Compound, Space group, System, Method, Remark, Substitution energy [eV]
InGa2N3, "P6_3mc, No. 186", "substitutional zinc impurity at the indium site (Zn(In)), 1/6 substitution", DFT-PBE, doubtful: it includes the strain energy of another functional's geometry, 0.62
Ti2AlN MAX phase, -, "substitutional tungsten impurity at the titanium site (W(Ti)), 1/16 substitution", DFT-PBEsol, -, 1.87
MgY2S4, "I4_1/amd, No. 141", "substitutional lead impurity at the yttrium site (Pb(Y)), 1/8 substitution", PET-OMat-S+D3(BJ) (machine-learned potential), -, 5.04
Al2GaP3, "P3m1, No. 156", "substitutional tin impurity at the aluminum site (Sn(Al)) (site 2 of 2), 1/8 substitution", DFT-PBEsol, doubtful: it includes the strain energy of another functional's geometry, 1.88
Cs2CdSe2O6, "R-3m, No. 166", "substitutional aluminum impurity at the cadmium site (Al(Cd)), 1/4 substitution", PET-OMat-S (machine-learned potential), -, -2.50
body-centered cubic Mo, -, "indium at a substitutional site (In(Mo)), 1/32 substitution", DFT-PBEsol, -, 0.87
cubic Ag2O, -, "substitutional fluorine impurity at the oxygen site (F(O)), 1/8 substitution", DFT-r2SCAN, doubtful, -0.37
InSb3Se2Te4, "P1, No. 1", "substitutional sulfur impurity at the selenium site (S(Se)) (next to 1 In and 2 Sb), 1/6 substitution", PBE+D3, doubtful: it includes the strain energy of another functional's geometry, 0.00